Simulation summary

* EuV2O6 (C2/m): r2SCAN meta-GGA modulus of rigidity (G) 30.0 GPa, modulus of elasticity 69.4 GPa, Poisson ratio 0.15, ρ 4.39 g/cm^3, inverse volume compressibility 21.4 GPa, elastic anisotropy (universal index) 6.4